Simulation summary

tetragonal CaSnCl4 (P4/nmm), at 2 GPa by DFT (LDA) → orientationally averaged effective hole mass (harmonic average) 1.296 mₑ
In4Sb3N (P-43m) by DFT-r2SCAN → ρ_calc 5.954 g/cm³, ⟨d_NN⟩ 2.477 angstrom, lattice parameter a 6.161 angstrom, average first-shell bond length around the In site 2.267 angstrom
rhombohedral Bi4Te2Se (R-3m) by PBE+D3(BJ) → lattice parameter a 4.387 angstrom, unit-cell parameter c 40.89 angstrom, ρ_calc 8.554 g/cm³, ⟨d_NN⟩ 3.067 angstrom, minimum first-shell distance around Bi 3.047 angstrom, distance from Bi to its farthest first-shell neighbor 3.090 angstrom
Mg3ZnO4 (R-3m) by DFT-PBEsol → bulk modulus B 167 GPa
cubic Zn3In (Pm-3m) by WC → D(E) averaged from about 0.2 eV below to about 0.2 eV above E_F 0.299 states/eV per atom, average v_F 15.61 10⁵ m/s
orthorhombic La2CdSn (Amm2) by DFT-PBE → D(E) averaged from about 0.2 eV below to about 0.2 eV above E_F 1.330 states/eV per atom, average v_F 1.830 10⁵ m/s
Ta3NbC4 (I4/mmm), -2.25% uniaxial strain along [100], other dimensions held by optB88-vdW → D(E) averaged from about 0.2 eV below to about 0.2 eV above E_F 0.310 states/eV per atom
rhombohedral InGaO3 (R-3), +1.6% uniaxial strain along [0001] by GW (G0W0@PBE) → calculated VBM–CBM gap 3.08 eV; vs measured: unstrained InGaO3 (β-Ga2O3 type, C2/m): band gap = 3.3 eV (approximate)
trigonal NbPb2CGe2 (P3m1) by PET-OMat-S (machine-learned potential) → cell volume per atom 23.6 Å3/atom
tetragonal CoNiSi4 (I41/amd) by DFT-PBE → cell volume per atom 13.0 Å3/atom
tetragonal ZrSi3 (I4/mmm) by DFT-PBE → lowest zone-centre optic mode frequency (negative when imaginary) 83.59 1/cm
CsCl-type lithium auride by DFT-PBEsol → D(E) averaged from about 0.2 eV below to about 0.2 eV above E_F 0.246 states/eV per atom, average v_F 11.10 10⁵ m/s